Calculated properties

Ti<sub>4</sub>Nb<sub>2</sub>Zn<sub>3</sub>C<sub>3</sub> (space group C2/c) was studied in r2SCAN, where its DOS at E<sub>F</sub> equals 0.46 per eV per atom. ScCoIr<sub>2</sub>Ga<sub>4</sub> (space group R-3m) was studied in r2SCAN, where its DOS at E<sub>F</sub> equals 0.48 per eV per atom. Within r2SCAN, Ba<sub>2</sub>Pd<sub>4</sub>AgGe<sub>3</sub> (space group P-4m2) is found to have a DOS at E<sub>F</sub> of 0.50 per eV per atom. Within r2SCAN, Rh<sub>4</sub>Zn<sub>3</sub>Ga (space group P4/mmm) is found to have a DOS at E<sub>F</sub> of 0.36 per eV per atom.